Q: What does DFT-HSE06 give for an adatom of Y on free-standing monolayer 2H-MoSe2 (remark: the same atoms are lower as another defect; such sites, shapes and spins missed their lab check)?
A: The height of the Y atom above the sheet's outer atomic plane (charge -1) is 1.89 Å and the Bader charge of the Y atom (charge -1) is 1.11 e.